Simulation summary

r2SCAN+rVV10 and r2SCAN predicts that MoS3SeW [P-6m2] has an effective longitudinal optical phonon frequency of 39 meV. r2SCAN gives Ba3Ge6N2O12 [P-3] a F_vib(50 K) of 69 meV atom⁻¹, a F_vib(100 K) of 66 meV atom⁻¹, a F_vib(200 K) of 54 meV atom⁻¹, a F_vib(298 K) of 35 meV atom⁻¹, a F_vib(600 K) of -61 meV atom⁻¹ and a F_vib(1000 K) of -242 meV atom⁻¹. HSE06 + SOC predicts that holes in O6Si2Sn [C2/c] has a S at carrier concentration 1e+18 cm⁻³ and T = 300 K of 737 uV/K, a S at carrier concentration 1e+19 cm⁻³ and T = 300 K of 539 uV/K, a S at carrier concentration 1e+20 cm⁻³ and T = 300 K of 341 uV/K and a S at carrier concentration 1e+21 cm⁻³ and T = 300 K of 149 uV/K. r2SCAN predicts that InLaO6Te [P-31c] has a La root mean square displacement (1D RMSD) at 0 K of 0.035 angstrom, an In root mean square displacement (1D RMSD) at 0 K of 0.034 angstrom, a Te root mean square displacement (1D RMSD) at 0 K of 0.029 angstrom and an O root mean square displacement (1D RMSD) at 0 K of 0.057 angstrom. r2SCAN + SOC gives electrons in AsNdORu [P4/nmm] (remark: The undoped crystal's own electrons and holes change the coefficient by 10 μV/K or more up to 10²¹ per cm³ at 300 K, up to 10²¹ at 600 K and up to 10²¹ at 900 K, and the second set's often at heavier doping and lower temperature too. Those values, of which some even have their sign reversed, hang on the overlap, and on giving electrons and holes the same relaxation time. r2SCAN can close a real gap. In the DFT code and without spin-orbit coupling, HSE06 gives these bands no gap) a S at carrier concentration 1e+18 cm⁻³ and T = 300 K of 3 uV/K, a S at carrier concentration 1e+19 cm⁻³ and T = 300 K of 3 uV/K, a S at carrier concentration 1e+20 cm⁻³ and T = 300 K of 3 uV/K and a S at carrier concentration 1e+21 cm⁻³ and T = 300 K of 2 uV/K. r2SCAN predicts that graţianite (Bi2MnS4) (at 300 K) has a median speed of the phonons responsible for heat conduction along the easiest heat-flow direction of 1.4 km/s and a median lifetime of phonons carrying heat along the best-conducting direction of 5.5 ps. r2SCAN and r2SCAN+rVV10 gives GeHgS [P3m1] a largest linear electro-optic coefficient of 3.83 pm/V, a largest EO figure of merit n³r of 152 pm/V and a maximum n³r/ε with ε along the applied field of 10.3 pm/V. r2SCAN gives Mg2O8Pt3 [C2/m] an rms displacement of Mg along the a axis at 298 K of 0.080 angstrom, a u_rms(Mg) along b at 298 K of 0.076 angstrom, an rms vibrational amplitude of magnesium in the c direction at 298 K of 0.081 angstrom, an rms displacement of Pt along the a axis at 298 K of 0.069 angstrom, a u_rms(Pt) along b at 298 K of 0.054 angstrom and an rms vibrational amplitude of platinum in the c direction at 298 K of 0.055 angstrom.